| Crystal | Symmetry | System | Functional | Computed largest E_g near the Fermi energy [eV] | Computed energy gap between occupied and unoccupied states [eV] |
|---|---|---|---|---|---|
| ordered Na₀.₅Li₀.₅BeP | P3̄m1 | neutral antisite Na on the Li sublattice, 54-atom supercell | DSH | 2.512 | 2.512 |